Calculated properties

## Al on Ti's site in a stack of monoclinic HfO2(010) between TiN(001) electrodes with 3.7 more O per nm², in the electrode's outer plane at interface 1, at a site bonded to 5 N + 1 O, 9.4×10¹³ per cm²
r2SCAN results
remark: one site in one model
length of the shortest bond formed by the Al atom, with O: 1.84 Å
aluminum Bader charge: 2.54 e

## Al substituting for N in a stack of amorphous Al$_{2}$O$_{3}$ sandwiched between TiN(001) electrodes, with 5.2 nm⁻² of excess O, at interface 1, 2.1 Å from the electrode's outer plane, bonded to 5 Ti, 8.6×10¹³ per cm²
r2SCAN results
remark: one site in one model; the defect moves or rebonds away from this site; includes another atom's leaving its site
length of the shortest bond formed by the Al atom, with O: 1.89 Å
aluminum Bader charge: 2.59 e

## Al on Pt's site in a stack of monoclinic HfO2(010) between Pt(111) electrodes, at interface 1, in the electrode monolayer next to the oxide, with 1 O–defect and 9 Pt–defect bonds, 9.4×10¹³ cm⁻²
r2SCAN results
remark: one site in one model
length of the shortest bond formed by the Al atom, with O: 1.81 Å
aluminum Bader charge: 2.28 e